Simulation summary

r²SCAN predicts that orthorhombic RbBi3O4Cl2 (Amm2, no. 38) has a distance to the convex hull of 17 meV per atom, a cohesive energy of 3.67 eV atom⁻¹, a theoretical density of 6.80 g/cm^3 and a formation energy with SOC of -1.381 eV atom⁻¹.
r2SCAN+rVV10 shifted to the HSE06 gap gives triclinic CuC4NH3I (P-1, no. 2) a long-wavelength refractive index of 2.13, an ε_∞ of 4.53, a refractive index at 589 nm of 2.42, an optical anisotropy Δn in the long-wavelength limit of 0.250, a birefringence at 589 nm of 0.298 and a photon energy hν at the 1 per micron onset of direct absorption of 2.05 eV.
r2SCAN+rVV10 gives monoclinic Mg(H2PO4)2·2H2O (P21/c, no. 14) a hole density-of-states effective mass of 19 m_0, a hole effective density of states (Nv) at room temperature of 2e+21 per cm³ and an energy offset between the first and second valence bands of 0.00 eV.
r2SCAN+rVV10 gives monoclinic Tl2BaPuCl8 (P2/m, no. 10) a hole effective mass at 13° from the c axis of 0.75 m_0, a hole eff. mass (b direction) of 1.5 m_0 and a hole eff. mass (13° from bc-plane normal) of 1.7 m_0.
r²SCAN predicts that tetragonal Au3Zn4Ga (P4/mmm, no. 123) has an Au-5d N(E_F) per eV per Au atom of 0.063, a Zn-3d N(E_F) per eV per Zn atom of 0.008, a Ga-4s N(E_F) per eV per Ga atom of 0.12 and a Ga-4p N(E_F) per eV per Ga atom of 0.40.
r2SCAN+rVV10 predicts that tetragonal CdZnTe2 (P-4m2, no. 115) has a CBM effective mass of 0.11 m_0.
r²SCAN gives tetragonal SrNiPdGe2 (I-4m2, no. 119) a Ni–Ge nearest-neighbor distance of 2.45 Å, a Pd–Ge nearest-neighbor distance of 2.45 Å and a Sr–Ge nearest-neighbor distance of 3.33 Å.
r²SCAN predicts that tetragonal Ti2VCu (P4/mmm, no. 123) has a mean sphere-integrated spin moment per V atom of 1.95 μB.